Q: What does r2SCAN give for a neutral Ru antisite on the Ti site (site 3 of 3) in Ti5Ru2C3 [R-3m, No. 166] (40-atom cell)?
A: The electronic density of states near the Fermi level (within about 0.4 eV) is 0.512 states/eV per atom.

Task: estimate the r2SCAN result for a substitutional Sr impurity at the La site (13-fold site) in Mg3La4Y [P4/mmm, No. 123] (1 in 16).
Answer: electronic density of states near the Fermi level (within about 0.4 eV) 1.154 states/eV per atom

Task: estimate the PBEsol result for Sr2Ag4GaSn3 [C222].
Answer: electronic density of states near the Fermi level (within about 0.4 eV) 0.457 states/eV per atom

Q: What does PBEsol give for CaCuCl4 [I4/mcm, No. 140]?
A: The electronic density of states near the Fermi level (within about 0.4 eV) is 0.257 states/eV per atom, the spin polarization near E_F is -7.92 % and the maximum local spin moment is 0.419 Bohr magnetons.

Q: What does PBEsol give for La4Si2Sb [I-42d, No. 122]?
A: The electronic density of states near the Fermi level (within about 0.4 eV) is 0.702 states/eV per atom.

Q: What does GFN1-xTB (tight binding) give for a neutral Si vacancy (site 6 of 6) in Ge5Si9C2 [Pmm2, No. 25] (32-atom cell)?
A: The electronic density of states near the Fermi level (within about 0.4 eV) is 0.393 states/eV per atom.

Task: estimate the rev-vdW-DF2 result for a neutral Te antisite on the W site (site 1 of 2) in W2TiMoTe8 [Pmm2, No. 25] (24-atom cell).
Answer: electronic density of states near the Fermi level (within about 0.4 eV) 0.591 states/eV per atom

Q: What does r2SCAN give for Co2Ni3Si10 [Immm]?
A: The electronic density of states near the Fermi level (within about 0.4 eV) is 0.149 states/eV per atom.

Q: What does HSE06 give for a substitutional Zr impurity at the Ti site (site 1 of 3) in HfTi5N5 [C2/m, No. 12] (6.67% Zr)?
A: The electronic density of states near the Fermi level (within about 0.4 eV) is 0.357 states/eV per atom.

Q: What does r2SCAN give for the neutral Pd self-interstitial in LaPd8Cu4 [C2/m, No. 12] (26-atom cell)?
A: The electronic density of states near the Fermi level (within about 0.4 eV) is 0.594 states/eV per atom.

Task: estimate the r2SCAN result for Ti4O5 [I4/m, No. 87].
Answer: electronic density of states near the Fermi level (within about 0.4 eV) 0.493 states/eV per atom

Q: What does SOGGA give for Ti12ZnGa3 [P4/mmm, No. 123]?
A: The electronic density of states near the Fermi level (within about 0.4 eV) is 1.152 states/eV per atom.

Q: What does HSE06 give for Mn2Fe3Al3 [Immm, No. 71]?
A: The electronic density of states near the Fermi level (within about 0.4 eV) is 0.354 states/eV per atom.

Task: estimate the HSE06 result for a substitutional Co impurity at the Rh site in CaYRh4Ge4 [Cmmm, No. 65] (1 in 12).
Answer: electronic density of states near the Fermi level (within about 0.4 eV) 0.305 states/eV per atom

Q: What does HISS give for θ-Al2Cu [I4/mcm, No. 140]?
A: The electronic density of states near the Fermi level (within about 0.4 eV) is 0.276 states/eV per atom.

Task: estimate the r2SCAN+rVV10 result for a substitutional W impurity at the Mo site (site 2 of 4) in Ti4Mo4C3N5 [P3m1, No. 156] (25% W).
Answer: electronic density of states near the Fermi level (within about 0.4 eV) 0.486 states/eV per atom